Calculated properties

## Ta2ScYO8 (space group P2, no. 3)
CAM-B3LYP results
remark: doubtful: it includes the strain energy of another functional's geometry
energy relative to the composition-weighted average of YTaO4 and ScTaO4 in their P2/c forms: 17.01 meV/atom